Formula & Case & Method & Remark & ETS(covered) − ETS(clean), both relative to the gas phase [eV] \\
\hline
reaction Mo(C6H6)(CO)3* → Mo(cyclo[CCHCHCHCHCH])(CO)3* + H* on Mo(110) precovered with 11.4 H per nm² & 1.75 nm² cell & RPBE//rev-vdW-DF2 & the barrier may be too high, as the path starts above the reactants' lowest state; it binds differently on the clean surface & 2.15 \\
Ir(CH2CHCH2)(CO)3* → Ir(CH2CHCH2)(CO)2* + CO* on Ir(111) precovered with 7.4 O atoms/nm² & 1.61 nm² cell & RPBE//rev-vdW-DF2 & the clean surface's value is doubtful & 1.63 \\
bond-breaking step CH3OH* → CH3* + OH* on Ru(10-15) with a pre-adsorbed (EtCp) layer of 1.8 nm⁻² & 1.69 nm² cell & RPBE//rev-vdW-DF2 & the clean surface was searched harder than the layer; only an estimate, as no saddle converged; the clean surface's cell may differ in width & -0.23 \\
reaction HCOOH* → HCO* + OH* on Rh(111) precovered with 1.9 (MeCp) per nm² & 1.57 nm² cell & r2SCAN+rVV10//rev-vdW-DF2 & the same calculation in rev-vdW-DF2 missed its lab check on clean surfaces' barriers; the slab's lower magnetic state isn't used; the clean surface's cell may differ in width & -0.03 \\
reaction H2* → 2 H* on Co/Si-terminated CoSi(100) precovered with 13.7 Si per nm² & 1.17 nm² cell & rev-vdW-DF2 & this method missed its lab check on clean surfaces' barriers; it binds differently on the clean surface & 0.79 \\